Relaxed structures from a DFT study of Sb on B's site in BAs (F-43m)

They can include metastable forms and reference structures, such as a clean host or a free molecule. Learned potentials proposed many of the starting structures, and made any amorphous part.

A periodic cell (As128B127Sb, charge +2), relaxed in DD-r2SCAN (10.7% exact exchange):
256
Lattice="-9.5469 9.5469 9.5469 9.5469 -9.5469 9.5469 9.5469 9.5469 -9.5469" pbc="T T T"
As 8.355 8.356 -8.355
B 4.772 4.774 -4.773
B 7.153 7.154 -4.782
As 3.584 3.585 -3.569
As 10.747 5.918 -3.628
As 5.965 5.966 -3.58
As 8.352 8.353 -3.602
As 5.917 10.748 -3.628
B 9.533 7.094 -2.452
B 7.093 9.534 -2.453
B 4.774 2.383 -2.384
B 14.321 2.384 -2.382
B 7.153 4.765 -2.392
B 11.938 4.757 -2.391
B 4.764 7.154 -2.392
B 4.756 11.939 -2.391
B 2.383 14.322 -2.382
As 3.579 1.192 -1.191
As 8.355 1.191 -1.19
As 13.126 1.191 -1.191
As 1.191 3.58 -1.191
As 5.963 3.573 -1.191
As 10.742 3.57 -1.195
As 8.352 5.944 -1.193
As 3.571 5.964 -1.192
As 1.19 8.356 -1.19
As 5.943 8.353 -1.193
As 3.569 10.743 -1.196
As 1.19 13.127 -1.192
B -0.001 0 0.001
B 4.772 0 0.001
B 9.546 0 0.001
B 14.319 0 0.001
B 2.378 2.38 -0.001
B 7.158 2.382 0
B 11.933 2.382 0.001
B 4.745 4.747 -0.006
B -0.001 4.773 0.001
B 9.546 4.758 0.001
B 7.093 7.094 -0.012
B 2.381 7.159 0
B -0.001 9.547 0
B 4.756 9.547 0.001
B 2.381 11.934 0.001
B -0.001 14.32 0
As 3.579 -1.192 1.192
As 8.355 -1.191 1.191
As 13.125 -1.191 1.193
As 1.189 1.191 1.192
As 5.966 1.191 1.193
As 10.736 1.191 1.191
As 15.513 1.192 1.192
As -1.193 3.58 1.192
As 3.565 3.566 1.193
As 8.35 3.57 1.197
As 13.129 3.573 1.193
As 5.917 5.918 1.202
As 10.739 5.944 1.194
As 1.19 5.967 1.193
As -1.192 8.356 1.191
As 3.569 8.351 1.197
As 1.19 10.738 1.191
As 5.943 10.741 1.194
As -1.192 13.127 1.193
As 3.571 13.13 1.193
As 1.191 15.514 1.192
As 8.13 8.132 1.416
B 4.774 -2.383 2.385
B 9.545 -2.383 2.388
B 14.321 -2.384 2.383
B 2.386 0.001 2.383
B 7.166 0.001 2.38
B 11.925 -0.001 2.38
B 16.705 -0.001 2.383
B 0 2.387 2.383
B 4.771 2.384 2.383
B 9.547 2.382 2.388
B 14.318 2.383 2.385
B -2.384 4.775 2.385
B 2.383 4.772 2.383
B 7.154 4.757 2.392
B 11.938 4.765 2.393
B 0 7.167 2.38
B 4.756 7.155 2.392
B -2.384 9.546 2.388
B 2.381 9.548 2.388
B -0.002 11.927 2.38
B 4.764 11.94 2.393
B 2.382 14.319 2.385
B -0.002 16.706 2.383
B 9.558 7.094 2.454
B 7.093 9.56 2.454
As 8.354 -3.573 3.583
As 13.131 -3.57 3.586
As 1.195 -1.196 3.57
As 5.98 -1.193 3.567
As 10.738 -1.191 3.58
As 15.51 -1.192 3.573
As -1.197 1.196 3.57
As 3.582 1.192 3.573
As 8.354 1.191 3.58
As 13.112 1.193 3.567
As 1.191 3.583 3.573
As 5.96 3.57 3.586
As 10.738 3.573 3.583
As 8.345 5.918 3.629
As -1.194 5.981 3.567
As 3.569 5.962 3.586
As 5.917 8.346 3.629
As -3.574 8.355 3.583
As 1.19 8.355 3.58
As -1.192 10.739 3.58
As 3.571 10.739 3.583
As -3.571 13.132 3.586
As 1.192 13.113 3.567
As -1.193 15.511 3.573
B 4.799 0.006 4.747
B 14.293 -0.007 4.747
B 0.005 4.8 4.747
B -0.007 14.294 4.747
B 4.772 -4.774 4.774
B 9.539 -4.747 4.8
B 2.391 -2.392 4.758
B 7.162 -2.383 4.773
B 11.928 -2.384 4.775
B -0.001 0 4.758
B 9.546 0 4.774
B -2.393 2.392 4.758
B 2.391 2.393 4.765
B 7.163 2.384 4.775
B 11.93 2.383 4.773
B 9.552 4.747 4.801
B -4.775 4.774 4.774
B 4.772 4.773 4.774
B -2.384 7.163 4.773
B 2.383 7.164 4.775
B 7.154 7.155 4.791
B -4.748 9.541 4.801
B -0.001 9.547 4.774
B 4.746 9.553 4.801
B -2.385 11.93 4.775
B 2.381 11.931 4.773
As 3.628 -1.201 5.919
As 1.192 1.193 5.945
As -1.202 3.629 5.919
As 8.354 -5.964 5.975
As 5.976 -3.585 5.962
As 10.738 -3.566 5.981
As 8.355 -1.192 5.968
As 13.118 -1.192 5.965
As 5.973 1.192 5.965
As 10.737 1.192 5.968
As 3.58 3.581 5.966
As 8.353 3.566 5.981
As 13.116 3.585 5.962
As -3.586 5.977 5.962
As 1.191 5.974 5.965
As 5.96 5.962 5.978
As 10.738 5.964 5.975
As -5.965 8.355 5.975
As -1.193 8.356 5.968
As 3.565 8.354 5.981
As 8.35 8.351 5.978
As -3.567 10.74 5.981
As 1.191 10.738 5.968
As 5.963 10.739 5.975
As -1.193 13.12 5.965
As 3.584 13.117 5.962
B 2.452 0.013 7.094
B 0.011 2.453 7.094
B 9.545 -7.159 7.165
B 7.162 -4.775 7.165
B 11.928 -4.772 7.163
B 4.789 -2.392 7.156
B 9.544 -2.38 7.168
B 7.163 0.001 7.16
B 11.928 -0.001 7.16
B 4.781 2.393 7.155
B 9.547 2.38 7.168
B -2.393 4.79 7.156
B 2.391 4.782 7.155
B 7.163 4.772 7.163
B -4.776 7.163 7.165
B 0 7.164 7.16
B 4.771 7.164 7.163
B 9.547 7.159 7.165
B -7.161 9.546 7.165
B -2.381 9.546 7.168
B 2.379 9.548 7.168
B 7.158 9.548 7.165
B -0.002 11.929 7.16
As 1.414 -1.415 8.132
As -1.416 1.415 8.132
As 3.627 -3.629 8.347
As -3.63 3.629 8.346
As 8.355 -8.356 8.357
As 5.979 -5.981 8.355
As 8.355 -3.58 8.355
As 5.976 -1.196 8.351
As 3.602 1.194 8.354
As 8.355 1.191 8.357
As 1.192 3.602 8.354
As 5.973 3.583 8.355
As -5.982 5.981 8.355
As -1.197 5.977 8.351
As 3.582 5.974 8.355
As 8.354 5.967 8.356
As -8.357 8.356 8.356
As -3.581 8.356 8.355
As 1.189 8.356 8.357
As 5.966 8.355 8.356
B 7.166 -7.167 9.549
B 7.163 -2.388 9.548
Sb -0.001 0 9.548
B 4.788 0 9.547
B 7.163 2.388 9.547
B 2.452 2.453 9.535
B -0.001 4.789 9.547
B 4.799 4.8 9.541
B -7.168 7.167 9.549
B -2.389 7.164 9.548
B 2.386 7.164 9.547
B 7.166 7.167 9.546
B 4.799 -4.8 9.554
B 2.452 -2.453 9.56
B -2.454 2.453 9.56
B -4.801 4.8 9.554
As 5.973 -3.583 10.74
As 3.602 -1.194 10.741
As 5.976 1.196 10.744
As -1.195 3.603 10.741
As 3.627 3.629 10.748
As -3.584 5.974 10.739
As 1.195 5.977 10.743
As 5.979 5.98 10.74
As 1.414 1.415 10.963
B 4.781 -2.393 11.94
B 4.789 2.392 11.939
B -2.394 4.782 11.94
B 2.391 4.79 11.939
B 7.162 4.775 11.93
B 2.452 -0.013 12.001
B -0.014 2.453 12.001
As 5.961 -5.962 13.117
As 3.58 -3.581 13.129
As -3.582 3.581 13.128
As -5.963 5.962 13.117
As 1.192 -1.194 13.15
As -1.195 1.194 13.15
As 3.627 1.201 13.176
As 1.2 3.629 13.176
B 2.392 -2.393 14.33
B -0.001 0 14.337
B -2.394 2.393 14.33
B 2.39 2.392 14.337
As 1.195 1.196 15.525

A periodic cell (As128B127Sb, charge +1, net moment 1 μB), relaxed in DD-r2SCAN (10.7% exact exchange):
256
Lattice="-9.5469 9.5469 9.5469 9.5469 -9.5469 9.5469 9.5469 9.5469 -9.5469" pbc="T T T"
As 8.107 8.107 -8.108
B 9.553 7.093 -7.092
B 7.092 9.554 -7.093
As 8.347 5.918 -5.918
As 5.917 8.348 -5.918
B 4.772 4.773 -4.772
B 7.154 7.155 -4.758
B 9.55 4.744 -4.744
B 4.743 9.551 -4.744
As 3.579 3.58 -3.58
As 8.354 3.565 -3.564
As 13.116 3.585 -3.584
As 5.961 5.962 -3.57
As 10.738 5.964 -3.573
As 3.564 8.355 -3.564
As 8.35 8.351 -3.572
As 5.963 10.739 -3.573
As 3.584 13.117 -3.584
B 4.779 2.391 -2.39
B 9.547 2.378 -2.378
B 14.304 2.392 -2.392
B 2.389 4.781 -2.39
B 7.163 4.771 -2.383
B 11.929 4.776 -2.383
B 4.77 7.164 -2.383
B 9.546 7.16 -2.383
B 2.377 9.548 -2.378
B 7.159 9.547 -2.383
B 4.775 11.931 -2.383
B 2.391 14.305 -2.392
As 17.65 1.441 -1.442
As 1.438 17.654 -1.439
As 3.594 1.195 -1.194
As 8.354 1.19 -1.19
As 13.118 1.196 -1.195
As 1.194 3.595 -1.194
As 5.972 3.583 -1.191
As 10.738 3.579 -1.191
As 3.582 5.973 -1.191
As 8.354 5.968 -1.191
As 1.189 8.355 -1.19
As 5.966 8.355 -1.191
As 3.578 10.739 -1.192
As 1.194 13.12 -1.195
Sb -0.001 0.003 0
B 4.783 0 0.001
B 9.546 0 0
B 14.308 0 0
B 7.162 2.387 0
B 11.929 2.387 0.001
B 2.453 2.455 -0.007
B -0.001 4.784 0
B 4.802 4.803 -0.004
B 9.546 4.773 0.001
B 2.386 7.163 0
B 7.168 7.169 0
B -0.001 9.547 0
B 4.772 9.547 0
B 2.386 11.93 0.001
B -0.001 14.309 0
As 3.594 -1.195 1.195
As 8.354 -1.19 1.19
As 13.119 -1.196 1.196
As 5.973 1.195 1.196
As 10.737 1.19 1.191
As 15.497 1.195 1.195
As -1.196 3.595 1.195
As 3.628 3.629 1.199
As 8.354 3.579 1.192
As 13.119 3.583 1.192
As 1.194 5.974 1.196
As 5.981 5.982 1.193
As 10.738 5.968 1.192
As -1.191 8.355 1.191
As 3.578 8.355 1.192
As 8.356 8.357 1.192
As 1.189 10.738 1.19
As 5.966 10.739 1.192
As -1.197 13.12 1.196
As 3.582 13.12 1.192
As 1.194 15.498 1.195
As 1.441 1.442 1.443
B 4.78 -2.391 2.391
B 9.547 -2.378 2.379
B 14.304 -2.392 2.393
B 7.162 -0.001 2.387
B 11.929 0 2.387
B 4.788 2.392 2.393
B 9.545 2.378 2.379
B 14.312 2.391 2.391
B -2.392 4.781 2.391
B 2.391 4.789 2.393
B 7.162 4.776 2.384
B 11.929 4.771 2.384
B -0.002 7.163 2.387
B 4.775 7.163 2.384
B 9.545 7.16 2.384
B -2.38 9.548 2.379
B 2.377 9.546 2.379
B 7.159 9.546 2.384
B -0.001 11.93 2.387
B 4.77 11.93 2.384
B -2.393 14.305 2.393
B 2.39 14.313 2.391
B 2.454 -0.008 2.455
B -0.008 2.455 2.455
As 3.579 -3.58 3.581
As 8.354 -3.565 3.565
As 13.116 -3.585 3.585
As 1.194 -1.195 3.596
As 5.972 -1.192 3.584
As 10.738 -1.192 3.58
As -1.196 1.195 3.596
As 3.628 1.198 3.63
As 8.354 1.192 3.58
As 13.119 1.192 3.583
As -3.581 3.58 3.58
As 1.197 3.629 3.63
As 5.976 3.585 3.585
As 10.738 3.565 3.565
As -1.193 5.973 3.583
As 3.584 5.977 3.585
As 8.354 5.964 3.574
As -3.566 8.355 3.565
As 1.191 8.355 3.58
As 5.963 8.355 3.574
As -1.193 10.739 3.58
As 3.563 10.739 3.565
As -3.586 13.117 3.585
As 1.191 13.12 3.583
B 9.55 -4.744 4.744
B 9.542 4.744 4.745
B 4.743 9.543 4.744
B -4.745 9.551 4.745
B 4.772 -4.773 4.773
B 2.39 -2.391 4.781
B 7.163 -2.384 4.772
B 11.929 -2.383 4.776
B -0.001 0 4.785
B 4.802 -0.004 4.804
B 9.546 0 4.774
B -2.392 2.391 4.781
B 2.391 2.392 4.79
B 7.162 2.383 4.776
B 11.929 2.384 4.772
B -4.774 4.773 4.773
B -0.005 4.803 4.803
B 4.773 4.774 4.775
B -2.385 7.164 4.772
B 2.382 7.163 4.776
B 7.155 7.156 4.767
B -0.001 9.547 4.774
B -2.384 11.931 4.776
B 2.382 11.93 4.772
As 8.347 -5.918 5.918
As 10.744 5.918 5.918
As -5.919 8.349 5.919
As 5.916 10.745 5.918
As 5.961 -3.57 5.963
As 10.738 -3.573 5.964
As 3.582 -1.192 5.974
As 8.354 -1.192 5.968
As 1.194 1.195 5.975
As 5.981 1.192 5.983
As 10.738 1.192 5.968
As -1.193 3.583 5.974
As 3.584 3.585 5.977
As 8.354 3.573 5.964
As -3.571 5.962 5.963
As 1.191 5.982 5.983
As 5.966 5.967 5.967
As -1.193 8.355 5.968
As 3.572 8.355 5.964
As 8.351 8.352 5.952
As -3.575 10.739 5.964
As 1.191 10.739 5.968
B 9.553 -7.092 7.093
B 9.538 7.093 7.093
B 7.091 9.539 7.092
B -7.094 9.554 7.093
B 7.154 -4.758 7.155
B 4.77 -2.384 7.164
B 9.546 -2.384 7.16
B 2.386 -0.001 7.164
B 7.168 -0.001 7.169
B -0.002 2.387 7.164
B 4.775 2.383 7.164
B 9.545 2.384 7.16
B -2.385 4.771 7.164
B 2.382 4.776 7.164
B 7.155 4.766 7.157
B -4.759 7.155 7.155
B -0.002 7.169 7.169
B 4.765 7.156 7.157
B -2.385 9.547 7.161
B 2.382 9.546 7.16
As 5.917 -5.918 8.349
As -5.919 5.918 8.349
As 3.563 -3.565 8.355
As 8.35 -3.573 8.352
As 1.189 -1.19 8.356
As 5.966 -1.192 8.356
As -1.191 1.19 8.356
As 3.578 1.192 8.356
As 8.356 1.192 8.357
As -3.566 3.565 8.355
As 1.191 3.579 8.356
As 5.963 3.573 8.356
As -1.193 5.968 8.355
As 3.572 5.964 8.355
As 8.351 5.951 8.352
As -3.574 8.351 8.352
As 1.19 8.357 8.357
As 5.95 8.352 8.352
B 2.377 -2.378 9.548
B 7.159 -2.384 9.548
B -0.001 0 9.547
B 4.772 0 9.547
B -2.38 2.378 9.548
B 2.377 2.378 9.547
B 7.159 2.384 9.547
B 4.743 4.744 9.543
B -0.001 4.773 9.547
B 7.092 7.093 9.54
B -2.385 7.16 9.548
B 2.382 7.16 9.547
B 7.091 -7.092 9.555
B 4.743 -4.744 9.552
B -4.745 4.744 9.552
B -7.094 7.093 9.555
As 5.963 -3.573 10.739
As 3.578 -1.192 10.739
As 1.189 1.19 10.739
As 5.966 1.192 10.739
As -1.193 3.579 10.739
As 3.564 3.565 10.74
As 5.917 5.918 10.746
As -3.575 5.964 10.739
As 1.191 5.968 10.739
B 4.775 -2.383 11.931
B 2.386 0.001 11.931
B -0.001 2.387 11.931
B 4.77 2.384 11.931
B -2.384 4.776 11.931
B 2.382 4.771 11.931
As 3.584 -3.585 13.118
As 1.194 -1.195 13.12
As -1.197 1.196 13.12
As 3.582 1.192 13.121
As -3.586 3.585 13.117
As 1.191 3.583 13.121
B 2.391 -2.392 14.305
B -0.001 0 14.31
B -2.393 2.392 14.305
B 2.389 2.391 14.314
As 1.193 1.195 15.499

A periodic cell (As128B127Sb), relaxed in DD-r2SCAN (10.7% exact exchange):
256
Lattice="-9.5469 9.5469 9.5469 9.5469 -9.5469 9.5469 9.5469 9.5469 -9.5469" pbc="T T T"
Sb 9.406 9.408 -9.407
As 7.865 7.867 -7.866
B 9.559 7.076 -7.076
B 7.075 9.56 -7.076
As 8.349 5.898 -5.898
As 5.897 8.35 -5.898
B 4.772 4.773 -4.773
B 9.544 9.545 -4.77
B 9.549 4.724 -4.724
B 7.148 7.15 -4.748
B 4.723 9.551 -4.724
As 3.581 3.582 -3.582
As 8.355 3.553 -3.553
As 13.119 3.584 -3.584
As 5.96 5.962 -3.563
As 10.738 5.961 -3.574
As 8.348 8.349 -3.574
As 3.552 8.356 -3.553
As 5.96 10.739 -3.574
As 3.583 13.12 -3.584
B 4.784 2.393 -2.392
B 9.547 2.371 -2.37
B 14.308 2.392 -2.391
B 2.391 4.785 -2.392
B 7.163 4.768 -2.379
B 11.932 4.777 -2.383
B 4.766 7.164 -2.379
B 9.547 7.16 -2.385
B 2.37 9.548 -2.37
B 7.158 9.548 -2.385
B 4.776 11.933 -2.383
B 2.391 14.31 -2.391
As 3.6 1.201 -1.2
As 8.356 1.185 -1.185
As 13.125 1.193 -1.193
As 1.2 3.601 -1.2
As 5.974 3.583 -1.189
As 10.74 3.578 -1.191
As 3.582 5.975 -1.189
As 8.355 5.967 -1.192
As 1.184 8.357 -1.185
As 5.966 8.356 -1.192
As 10.737 8.355 -1.193
As 3.577 10.741 -1.191
As 8.354 10.738 -1.193
As 1.192 13.126 -1.193
B 4.783 0.003 -0.002
B 9.547 -0.003 0.003
B 14.316 -0.002 0.002
B 7.163 2.386 0.002
B 11.933 2.386 0.001
B 2.455 2.456 -0.015
B 0.001 4.784 -0.002
B 4.802 4.803 -0.001
B 9.547 4.774 0.001
B 2.385 7.164 0.002
B 7.167 7.168 -0.001
B -0.004 9.548 0.003
B 4.772 9.548 0.001
B 9.543 9.544 -0.001
B 2.385 11.934 0.001
B -0.003 14.317 0.002
As 3.588 -1.19 1.19
As 8.355 -1.191 1.191
As 13.12 -1.198 1.198
As 5.972 1.196 1.196
As 10.739 1.191 1.192
As 15.511 1.194 1.193
As -1.191 3.59 1.19
As 3.626 3.627 1.194
As 8.355 3.581 1.193
As 13.123 3.581 1.194
As 1.195 5.974 1.196
As 5.982 5.983 1.193
As 10.739 5.968 1.192
As -1.192 8.356 1.192
As 3.579 8.356 1.193
As 8.355 8.356 1.192
As 1.19 10.74 1.192
As 5.967 10.74 1.192
As -1.199 13.121 1.198
As 3.58 13.124 1.194
As 1.192 15.512 1.193
As 1.404 1.405 1.361
B 4.775 -2.387 2.387
B 9.547 -2.379 2.379
B 14.294 -2.397 2.398
B 2.442 0.008 2.435
B 7.162 0 2.387
B 11.931 0.001 2.388
B 0.007 2.443 2.435
B 4.787 2.395 2.391
B 9.546 2.381 2.381
B 14.317 2.387 2.387
B -2.388 4.776 2.387
B 2.394 4.788 2.391
B 7.164 4.778 2.385
B 11.931 4.772 2.384
B -0.001 7.163 2.387
B 4.777 7.165 2.385
B 9.546 7.161 2.384
B -2.38 9.548 2.379
B 2.38 9.547 2.381
B 7.159 9.547 2.384
B 0 11.932 2.388
B 4.771 11.932 2.384
B -2.399 14.295 2.398
B 2.386 14.318 2.387
As 3.576 -3.578 3.578
As 8.353 -3.564 3.564
As 13.109 -3.585 3.586
As 1.192 -1.193 3.582
As 5.969 -1.191 3.581
As 10.738 -1.191 3.58
As -1.194 1.194 3.582
As 3.619 1.201 3.617
As 8.354 1.193 3.58
As 13.12 1.192 3.587
As -3.579 3.577 3.578
As 1.199 3.62 3.617
As 5.975 3.587 3.584
As 10.738 3.57 3.569
As -1.192 5.97 3.581
As 3.585 5.976 3.584
As 8.355 5.967 3.577
As -3.565 8.355 3.564
As 1.192 8.355 3.58
As 5.966 8.356 3.577
As -1.192 10.739 3.58
As 3.569 10.739 3.569
As -3.587 13.11 3.586
As 1.191 13.121 3.587
B 9.548 -4.744 4.745
B -4.745 9.549 4.745
B 4.771 -4.771 4.771
B 2.386 -2.386 4.776
B 7.161 -2.382 4.769
B 11.925 -2.383 4.78
B 4.795 -0.002 4.795
B 9.546 0.002 4.774
B -2.388 2.387 4.776
B 2.391 2.392 4.785
B 7.163 2.385 4.775
B 11.929 2.386 4.771
B -4.772 4.772 4.771
B -0.003 4.796 4.795
B 4.775 4.776 4.775
B 9.544 4.753 4.752
B -2.383 7.162 4.769
B 2.384 7.164 4.775
B 7.159 7.16 4.771
B 0 9.547 4.774
B 4.751 9.545 4.752
B -2.384 11.926 4.78
B 2.385 11.93 4.771
As 8.352 -5.92 5.92
As 10.746 5.93 5.928
As -5.921 8.353 5.921
As 5.929 10.748 5.928
As 5.962 -3.57 5.961
As 10.735 -3.572 5.964
As 3.58 -1.193 5.97
As 8.353 -1.191 5.967
As 1.192 1.193 5.968
As 5.977 1.192 5.977
As 10.737 1.194 5.969
As -1.194 3.581 5.97
As 3.583 3.584 5.974
As 8.353 3.577 5.966
As -3.572 5.964 5.961
As 1.191 5.978 5.977
As 5.968 5.969 5.97
As -1.192 8.354 5.967
As 3.576 8.354 5.966
As 8.356 8.357 5.958
As -3.573 10.737 5.964
As 1.193 10.738 5.969
B 9.562 -7.091 7.092
B 9.554 7.112 7.104
B -7.093 9.563 7.092
B 7.111 9.555 7.104
B 7.155 -4.759 7.153
B 4.771 -2.383 7.162
B 9.544 -2.383 7.161
B 2.385 -0.001 7.161
B 7.166 0 7.166
B -0.002 2.386 7.161
B 4.776 2.383 7.161
B 9.545 2.387 7.161
B -2.384 4.772 7.162
B 2.382 4.777 7.161
B 7.159 4.771 7.16
B -4.76 7.156 7.153
B -0.001 7.167 7.166
B 4.77 7.161 7.16
B -2.384 9.545 7.161
B 2.386 9.546 7.161
As 8.185 -8.142 8.142
As -8.143 8.186 8.142
As 5.929 -5.927 8.347
As -5.928 5.93 8.347
As 3.569 -3.569 8.355
As 8.351 -3.573 8.351
As 5.967 -1.192 8.354
As 3.577 1.191 8.353
As 8.354 1.194 8.357
As -3.57 3.57 8.355
As 1.19 3.578 8.353
As 5.96 3.574 8.356
As -1.193 5.968 8.354
As 3.573 5.961 8.356
As 8.353 5.965 8.354
As -3.575 8.352 8.351
As 1.192 8.355 8.357
As 5.964 8.354 8.354
B 7.111 -7.104 9.539
B 4.751 -4.751 9.549
B 2.38 -2.38 9.547
B 7.159 -2.384 9.547
B 4.772 0 9.546
B -2.381 2.381 9.547
B 2.37 2.371 9.547
B 7.158 2.385 9.546
B 4.723 4.724 9.544
B -4.752 4.753 9.549
B -0.001 4.773 9.546
B -7.105 7.112 9.539
B 7.075 7.076 9.535
B -2.385 7.161 9.547
B 2.384 7.16 9.546
As 5.966 -3.577 10.738
As 3.579 -1.193 10.738
As 1.184 1.185 10.738
As 5.966 1.192 10.738
As -1.194 3.581 10.738
As 3.552 3.553 10.738
As 5.897 5.898 10.744
As -3.578 5.967 10.738
As 1.191 5.967 10.738
B 4.777 -2.385 11.929
B 2.385 -0.002 11.93
B -0.003 2.386 11.93
B 4.766 2.379 11.931
B -2.386 4.778 11.929
B 2.378 4.768 11.931
As 3.585 -3.583 13.118
As 1.195 -1.195 13.121
As -1.196 1.196 13.121
As 3.582 1.19 13.119
As -3.585 3.587 13.118
As 1.188 3.583 13.119
B 2.394 -2.391 14.306
B 0.001 0.003 14.31
B -2.392 2.395 14.306
B 2.391 2.393 14.309
As 1.2 1.201 15.494
